{"compound": "CeF6Sr", "space_group": "Fm-3m", "method": "r²SCAN", "average volume per atom [Å³/atom]": 24}